Calculated properties

We ran HSE06 ΔSCF on r²SCAN+rVV10 geometries on a C atom (in CO; bonded to O, and to O and In of the surface) of reacted CO (turned into CHO2 (with OH from the slab, on In and Zn)) on amorphous InGaZnO4 with 6.9 OH per nm² (coverage 0.86 per nm²) (remark: its lab check passed, but had no case like this; one small patch, and a learned potential made the glass; the surface is metastable, as it has a lower form; other products may be lower; less sure, as electrons probably drifted into a level that the hole pulls down) and found that its BE(C 1s) relative to E_vac of the surface prior to adsorption (single-line experimental calibration) is 293.19 eV.
When a C atom (in CH3In; bonded to 3 H and In) of reacted InMe3 (split into CH3In (on Co) and 2 × CH3 (on Co)) on uncovered (0001) face of cobalt (coverage 1.19 per nm²) is calculated with PBEsol ΔSCF on r²SCAN+rVV10 geometries (remark: its lab check passed, but had no case like this; other products may be lower; the hole is probably overscreened in this small cell; a charge-transfer final state, so the main line may lie higher), the binding energy of the C 1s photoemission line (zero at the Fermi level, calibrated using one measured line) is 284.01 eV.
When a C atom (in C3H9Si; bonded to 3 H and Si; one of 3 alike) of the adsorbed product of the step SiMe3(NMe2) → SiMe3* + NMe2* on Mo(110)-(2×1) with 0.5 ML of O in threefold hollow sites (coverage 0.89 per nm²) is calculated with PBEsol ΔSCF on r²SCAN+rVV10 geometries (remark: its lab check passed, but had no case like this; the product may have lower forms; the hole is probably overscreened in this small cell), the binding energy of the C 1s photoemission line (zero at the Fermi level, calibrated using one measured line) is 284.37 eV.
When a C atom (in a molecule with no bond to the surface; bonded to 3 H and C; one of 2 alike) of intact adsorbed acetone on amorphous SiO2 with 4.1 OH per nm² (coverage 0.69 per nm²) is calculated with HSE06 ΔSCF on r²SCAN+rVV10 geometries (remark: its lab check passed, but had no case like this; one small patch, and a learned potential made the glass; the surface is metastable, as it has a lower form; at best metastable, as a reacted form is lower), the BE(C 1s) relative to E_vac of the surface prior to adsorption (single-line experimental calibration) is 291.07 eV.
We ran PBEsol ΔSCF on r²SCAN+rVV10 geometries on a C atom (in C2H6Al; bonded to 3 H and Al; one of 2 alike) of reacted AlMe3 (split into C2H6AlF (with F from the slab, with no bond to the surface) and CH3 (on Si)) on β-Si3N4(0001) with 6.0 F and 6.0 NH per nm² (coverage 0.67 per nm²) (remark: its lab check passed, but had no case like this; other products may be lower) and found that its BE(C 1s) relative to E_vac of the surface prior to adsorption (single-line experimental calibration) is 289.35 eV.
When a C atom (in C2H6N; bonded to 3 H and N; one of 2 alike) of the adsorbed product of the step SiMe2(NMe2)2 → SiMe2(NMe2)* + NMe2* on bare TiN(100) (coverage 0.86 per nm²) is calculated with RPBE ΔSCF on r²SCAN+rVV10 geometries (remark: its lab check passed, but had no case like this; the product may have lower forms; the hole is probably overscreened in this small cell), the binding energy of the C 1s photoemission line (zero at the Fermi level, calibrated using one measured line) is 286.06 eV.
We ran HSE06 ΔSCF on r²SCAN+rVV10 geometries on a C atom (in C6H10; bonded to 2 H and 2 C; one of 2 alike) of reacted 3-hexyne (inserted into a surface Si-Si bond) on Si(100)-(2×1) slab with one OH at the same end of every dimer in a row and one H at the opposite end (coverage 0.85 per nm²) (remark: other products may be lower) and found that its BE(C 1s) relative to E_vac of the surface prior to adsorption (single-line experimental calibration) is 289.37 eV.
When a C atom (bonded to 3 H and C) of intact adsorbed acetic acid on uncovered (110) face of tungsten (coverage 0.88 per nm²) is calculated with PBEsol ΔSCF on r²SCAN+rVV10 geometries (remark: its lab check passed, but had no case like this; at best metastable, as a reacted form is lower), the binding energy of the C 1s photoemission line (zero at the Fermi level, calibrated using one measured line) is 284.83 eV.
When a C atom (bonded to 3 H and O; one of 3 alike) of gaseous trimethoxyphosphine (P(OMe)3) (isolated molecule) is calculated with RPBE ΔSCF on r²SCAN+rVV10 geometries, the C 1s BE (vs. E_vac, one-point calibration to experiment) is 292.21 eV and the shift in C 1s core ionisation energy relative to carbon attached to 4 H in CH4 gas is 1.37 eV.
When a C atom (bonded to 3 H and C) of intact adsorbed SiMe3(OEt) on non-crystalline Al2O3 carrying 7.2 OH per nm² of surface (coverage 0.90 per nm²) is calculated with PBEsol ΔSCF on r²SCAN+rVV10 geometries (remark: its lab check passed, but had no case like this; one small patch, and a learned potential made the glass; the surface is metastable, as it has a lower form), the BE(C 1s) relative to E_vac of the surface prior to adsorption (single-line experimental calibration) is 290.43 eV.
We ran PBEsol ΔSCF on r²SCAN+rVV10 geometries on a C atom (in C4H12N2Si; bonded to 3 H and N; C-N 1.46 Å; one of 2 alike) of reacted SiH2(NMe2)2 (split into C4H12N2Si (on O and Ru) and 2 × H (on Ru)) on O(2×2)/Ru(0001) surface with hcp-site O at 1/4 ML coverage (coverage 0.99 per nm²) (remark: its lab check passed, but had no case like this; other products may be lower; the hole is probably overscreened in this small cell) and found that its binding energy of the C 1s photoemission line (zero at the Fermi level, calibrated using one measured line) is 285.37 eV.
When a C atom (bonded to 3 H and Si; one of 3 alike) of intact adsorbed SiMe3(NMe2) on surface-hydroxylated m-HfO2(-111) (2.3 OH_t and 2.3 OH_br per nm²) (coverage 0.76 per nm²) is calculated with HSE06 ΔSCF on r²SCAN+rVV10 geometries (remark: its lab check passed, but had no case like this), the BE(C 1s) relative to E_vac of the surface prior to adsorption (single-line experimental calibration) is 289.58 eV.